First-principles data

crystal, symmetry, system, method, result
Ti2GaN, P63/mmc, -, PBEsol, weighted surface energy γ̄ (Wulff shape) 2.135 J/m2; relative area of the most exposed facet family in the Wulff construction 44 %; flatness of the crystal's equilibrium form 1; crystal elongation from the Wulff construction 1.31; sphericity Ψ of the equilibrium particle shape 0.93; E_f of a 5 nm nanoparticle -1.122 eV atom⁻¹
ZrPd6Au, P4/mmm, -, PBEsol, weighted surface energy γ̄ (Wulff shape) 1.78 J/m2; flatness of the crystal's equilibrium form 1; crystal elongation from the Wulff construction 1.03; sphericity Ψ of the equilibrium particle shape 0.95; E_f of a 5 nm nanoparticle -0.277 eV atom⁻¹
CaCrF4, "I4/mcm, tetragonal", -, PBEsol, weighted surface energy γ̄ (Wulff shape) 0.53 J/m2; relative area of the most exposed facet family in the Wulff construction 49 %; flatness of the crystal's equilibrium form 1; crystal elongation from the Wulff construction 1.26; sphericity Ψ of the equilibrium particle shape 0.91; E_f of a 5 nm nanoparticle -3.000 eV atom⁻¹
Ti3Se4, P63/m, face: (0 0 1), PBEsol, weighted surface energy γ̄ (Wulff shape) 0.79 J/m2; flatness of the crystal's equilibrium form 1; crystal elongation from the Wulff construction 1.06; sphericity Ψ of the equilibrium particle shape 0.95; E_f of a 5 nm nanoparticle -1.147 eV atom⁻¹; area fraction of {001} facets in the Wulff shape 0.0 %